First-principles data

Q: What does HSE06 give for a (100)-oriented surface of Sr3BiS4 (I4/mmm, no. 139) (9.0 Å film) (remark: doubtful)?
A: The workfunction is 2.57 eV.

Q: What does PBEsol give for a (010)-oriented surface of Ag5Te2Se (C2/c, no. 15) (13.4 Å film)?
A: The workfunction is 5.12 eV.

Task: estimate the optPBE-vdW result for a (110)-oriented surface of BaCuSn (C2/m, no. 12) (16.6 Å film).
Answer: workfunction 2.86 eV

Task: estimate the PBEsol result for a (110)-oriented surface of Sc4FeZn3 (P4/mmm, no. 123) (4.5 Å film).
Answer: workfunction 3.38 eV